Computed values

Task: estimate the r2SCAN meta-GGA result for Fe on N's site in Ta2N (P-31m) (the lowest of the inequivalent sites, rich limits set by the pure elements or spontaneous vacancies, ignoring other compounds) (remark: not checked against measurements).
Answer: solution energy of Fe under Ta-rich conditions, relative to bulk Fe 3.55 eV and solution energy of Fe under N-rich conditions, relative to bulk Fe 6.64 eV

Task: estimate the r2SCAN ΔSCF on r2SCAN+rVV10 geometries result for an O atom (bonded to O and 3 Hf of the surface) of adsorbed atomic O on monoclinic HfO2(-111) fluorinated to 18.3 F atoms/nm² (surface coverage 0.76 nm⁻²) (remark: its lab check passed, but had no case like this; the surface is metastable, as it has a lower form; a bond of the surface opens).
Answer: initial-state term of ΔEB(O 1s) relative to the substrate line 2.58 eV

Q: What does HSE06-D3(BJ)//r2SCAN+rVV10 give for the reaction N-H* + Si2H6 → N-SiH2(SiH3)* + H2 (first ligand exchange) on β-Si3N4(0001) surface with 6.0 NH2/nm² and 6.0 NH/nm² (computational cell spanning 1.50 nm^2) (remark: not checked against measurements)?
A: The initial-state adsorption energy ΔE_ads (negative if energetically favourable) is -0.44 eV, the ΔE from infinitely separated reactants to infinitely separated products is -0.71 eV, the net energy change for adsorption plus surface reaction, starting from separated reactants and excluding product desorption is -0.78 eV and the desorption energy of the gas-phase product is 0.07 eV.

Task: estimate the binary-encounter-Bethe (BEB) theory on G0W0 levels//ωB97X-D3(BJ) result for gaseous Mo(C2H4)(CO)2 (name: dicarbonyl(ethylene)molybdenum) (remark: not checked against measurements).
Answer: peak total electron-impact ionisation cross-section 19.5 Å² and electron ionization (EI) cross-section peak energy 74 eV

Task: estimate the DD-PBE0 on r2SCAN geometries result for interstitial Rh in amorphous SiBCN containing 8% H (charge state q = 0, arithmetic mean over cells) (remark: not checked against measurements; the glass is a bond-switching model; the guest binds to a flaw of the glass in some cells; charge or spin leaves the guest in some cells; may be too low, as a lower state was found).
Answer: Em (10 Å, from lowest-energy site) 2.55 eV

Q: What does HISS give for Ge on Y's site in cubic Y2O3 (Ia-3) (on the Y site with 6 O neighbours at a mean 2.28 Å, net spin 0 μB at charge -1 and 1 μB at charge -2, in a metastable form at charge -1) (remark: one vibration describes it poorly; the host also self-traps holes; from an extrapolated curve; such barriers missed their lab check, and real ones can be far lower)?
A: The Marcus barrier for hole capture in charge state -2 is 2.27 eV.

Q: What does r2SCAN meta-GGA give for substitutional N on the Si site with added H near the HfO2/Si(001) interface (1.8 Å deep in Si, interface 1, top HfO2/Si(001) interface) (remark: one site in one model; one charge is only metastable; includes a wider rearrangement of the stack; its depth differs with its charge; the same calculation in HSE06 missed its lab check)?
A: The Fermi energy relative to the Si VBM at which charge states 0 and -2 are equally stable is 1.04 eV.

Task: estimate the ωB97X-D3(BJ) result for the gas-phase silylation Mo(CH2CHCH2)Cp(CO)2 + SiH4 → Mo(SiH3)Cp(CO)2 + CH3CHCH2 (remark: an atom bridges the metal and another atom in the product).
Answer: new Mo–Si bond length in the first product 2.31 Å, Mayer bond index for the Mo-Si bond formed in the first product 1.09 and partial atomic charge (Hirshfeld) on Mo in product 1 0.25 e

Q: What does RPBE at r2SCAN's lattice give for the carbon-carbon pair (CAs–CAs) in CuAu-I ordered In0.5Ga0.5As (No. 115) (In and Ga in alternate (001) planes (the real alloy is mostly random), charge +2, C1 symmetry, local vibrational mode: the highest of 4 found about its light atoms, mainly a stretch of C-C)?
A: The vibrational wavenumber in the harmonic approximation using a cell with 64 sites and a single k point is 1837 cm-1.

Task: estimate the rev-vdW-DF2//r2SCAN+rVV10 result for the etch step (*Si)GeCl3 + Cl(g) → *Si• + GeCl4(g) (Cl• breaking the last Ge-Si back bond, from the Ge side; once the site has reacted with 2 Cl2) on Si0.5Ge0.5(100)-(2×1) surface, each dimer atom capped by one Cl (Ge site with initial d(Ge–Cl) = 2.17, 2.17, 2.17 Å and d(Ge–Si) = 2.52 Å, 1.22 nm² supercell) (remark: r2SCAN+rVV10 missed its lab check on barriers; includes the strain of a crowded layer; one random arrangement of the alloy; semilocal DFT tends to lower or remove radicals' barriers; without the halogen atom's spin-orbit coupling).
Answer: ETS relative to the separated reactants -0.24 eV

Task: estimate the DFT-LDA result for anatase TiO2 with 1 Zn for Ti and 1 W for Ti in 16 formula units (lowest arrangement found, stress-free, space group Pmm2, the ideal anatase cell's axes a ≤ b) (remark: the same calculation in r2SCAN+rVV10 missed its lab check).
Answer: soft phonon frequency for polarization along a 125 cm-1, soft-mode frequency along the b axis 246 cm-1, soft-mode frequency along the c axis 330 cm-1, fraction of the a-axis ionic permittivity due to the soft mode 0.18, Δε_soft/ε_ion along b 0.50 and relative weight of the soft mode in the phonon part of the permittivity (E ∥ c) 0.23

Task: estimate the DFT (PBEsol) result for the band of the symmetric Mo-N stretch of N bonded to C and three Mo (mixed with the motion of the slab's own bonds; one mode per cell) at the reacting site after the step NMe2* → NMe* + CH3* (earlier: NMe2 is adsorbed alone) on bare Mo(110) surface (slab model with a cell area of 1.1 nm²) (remark: not checked against measurements; the product may have lower forms).
Answer: IIR per cell (E ⊥ surface) 0.1 km/mol

Task: estimate the r2SCAN meta-GGA result for an In atom (bonded to 4 O; 3.37 Å from the defect) at an O vacancy holding one H (charge +1; as H on metal; the missing O was bonded to 4 In; nearest metals In at 2.1 Å, In at 2.1 Å, In at 2.4 Å, In at 2.5 Å and In at 3.5 Å) in In2O3 in the amorphous state (remark: not checked against measurements; a learned potential made the glass; without the cell's charged background, about 0.2 eV higher per unit of positive charge; with the core hole its sign may differ).
Answer: In 1s binding energy shift without final-state effects, relative to the In average in the defect-free film 0.39 eV and initial-state In 1s core-level binding energy shift relative to the same atom in the defect-free structure 0.05 eV

Q: What does HSE06 ΔSCF give for a Si atom (bonded to 4 O at 1.57 to 1.68 Å; 2.8 Å from the defect's centre; 1.0 Å into the amorphous SiO2 from the interface) at an O vacancy with added F (charge +1; 0.4 Å into the orthorhombic Hf0.5Zr0.5O2 from the interface) in a stack of orthorhombic Hf0.5Zr0.5O2(100) on amorphous SiO2 (remark: atoms' shifts narrowly missed their lab check; one small model of the interface; the alloy is an ordered stand-in; the frozen core made Si's shifts 12% too large in test molecules)?
A: The ΔBE(Si 2p) vs. the interior mean of defect-free amorphous SiO2 is 0.46 eV.

Task: estimate the PBE0-D3(BJ)/SMD//B3LYP-D4 result for Zn-Te bond oxidation in an aqueous medium with Br2 as the oxidizing agent (ZnTe represented by a Zn(OH)(H2O)2-TeH cluster) (multistep oxidation in 1 M etchant with 3 extra explicit solvent waters) (remark: this method missed its lab check; the change with temperature is unreliable; the metal has fewer neighbors than in many solids, so may react far more easily than its film; the metal may hold too few waters; ωB97M-V's barriers on metals are below measured ones).
Answer: decadic logarithm of the Eyring–Polanyi rate per bond in s⁻¹ at 80 °C with etchant at 1 mol dm⁻³ 9.3

Task: estimate the r2SCAN+rVV10 result for AlEt3 adsorbed on Si(100)-(2×1), with one F on each dimer atom (coverage 0.85 per nm², intact) (remark: at best metastable, as a reacted form is lower in r2SCAN+rVV10).
Answer: shortest interfacial Al-F bond, adsorbate Al to substrate F 2.12 Å, largest change in Al-C bond length on adsorption 0.022 Å and largest change in C-H bond length on adsorption 0.011 Å

Task: estimate the r2SCAN+rVV10 result for a short-circuited TaN(111)/Hf0.5Zr0.5O2(001)/TaN(111) capacitor with a polar Pca2_1 film and Ta-terminated electrodes (film of 10 cation layers, ordered alloy, rock-salt TaN strained to the film lattice, abrupt monodomain model, polarization zero in cubic fluorite, planes indexed from the interface at the tail of P) (remark: not checked against measurements; an electrode reconstructed).
Answer: N(EF) in cation plane 7 5e-05 per eV per cation, N(EF) in cation plane 8 0.00073 per eV per cation, N(EF) in cation plane 9 0.0082 per eV per cation and N(EF) in cation plane 10 0.19 per eV per cation

Q: What does RPBE give for a single W adatom on a coherently strained Ir bilayer on a substrate of Rh(111) (remark: not checked against measurements; the added element's arrangement is assumed)?
A: The activation energy for adatom hopping along the easiest direction is 0.637 eV.

Task: estimate the r2SCAN meta-GGA result for antipolar orthorhombic (Pbca) HfO2 with Sc on 6.25% of the cation sites and compensating vacancies on 1.56% of the O sites (clamped to the polar phase's (111) plane at +1% biaxial strain, in its own lowest orientation, one quasi-random Hf30Sc2O63 cell) (remark: not checked against measurements).
Answer: relative energy (polar Pca2_1 film = 0) -4.9 meV per formula unit

Task: estimate the LAK on r2SCAN geometries result for a Ga atom (bonded to 5 O; 2.63 Å from the defect) at an O vacancy (charge 0; the missing O was bonded to 2 Ga; nearest metals Ga at 1.6 Å, Ga at 1.7 Å, Ga at 2.6 Å, In at 3.3 Å and In at 3.5 Å) in amorphous indium gallium oxide with an atomic In:Ga ratio of 1:2 (remark: such values missed their lab check; a learned potential made the glass).
Answer: ⁷¹Ga quadrupole coupling constant (C_Q) 17.1 MHz

Task: estimate the ωB97M-V//ωB97X-D3(BJ) result for the gas-phase dissociation MnCp(CO)2(OH2) → MnCp(CO)2 + H2O (remark: not checked against measurements; a ground state's spin is unsure).
Answer: D_0 0.55 eV

Q: What does RPBE//r2SCAN+rVV10 give for the reaction Zr(OCH3)4* → Zr vacancy + Zr(OCH3)4(g) at a top Zr atom (originally bonded to 6 F; already out on the surface, 6.4 Å from its lattice site) on fluorinated (-111) surface of monoclinic ZrO2 with 18.0 F atoms per nm² (restructured surface, 1.33 nm² supercell) (remark: not checked against measurements; includes a rearrangement of the surface; the surface has many rebuilt forms, and lower ones may exist; the surface is metastable, as it has a lower form)?
A: The etch product desorption energy is 0.21 eV.

Q: What does RPBE//r2SCAN+rVV10 give for the reaction I* + H* → HI(g) (recombinative desorption) at the two atoms of one dimer (Ge-I and Ge-H) on 2×1-reconstructed Ge(001), otherwise H-terminated (2.56 nm² simulation cell) (remark: r2SCAN+rVV10 missed its lab check on barriers; no saddle was found)?
A: The activation energy Ea is 1.67 eV.

Q: What does RPBE on r2SCAN+rVV10 geometries give for a polar Pca2_1 HfO2(001) slab between the (110) faces of two tungsten electrodes shorted together (8 cation planes thick, bcc W strained to fit the film, abrupt single-domain model, polarization counted from cubic fluorite, with 1/2 O added and 1/2 H added for each outermost cation at its top interface, polarized toward the top interface) (remark: the same calculation in HSE06 missed its lab check)?
A: The n-type Schottky barrier with polarisation pointing away from the interface is 1.67 eV, the n-type Schottky barrier with polarisation pointing towards the interface is 1.93 eV, the hole barrier height for polarization directed away from the interface is 2.90 eV and the hole barrier height for polarization directed toward the interface is 2.63 eV.